First-principles data

We ran r²SCAN on ordered Mg0.5Zn0.5O (#8) (biaxial ε∥ = +1%, (100) plane) and found that its longest Zn–neighbour distance in the first coordination sphere is 1.998 angstrom and its strain perpendicular to the (100) plane is -1.173 %.